First-principles data

1. Bi₂CsRbSr₂ (P4mm): PBEsol (remark: without LO-TO splitting) highest zone-center phonon 127 cm-1
2. TlGeP (P3m1), on the lattice of AlGeP: HSE06 (remark: without LO-TO splitting) highest zone-center phonon 456 cm-1
3. MgLu2O4 (Cmce): SevenNet-0 (machine-learned potential) (remark: without LO-TO splitting) highest zone-center phonon 649 cm-1
4. Al₃AsBi₃In (Amm2), on the lattice of InAl3AsSb3: rev-vdW-DF2 (remark: without LO-TO splitting) highest zone-center phonon 336 cm-1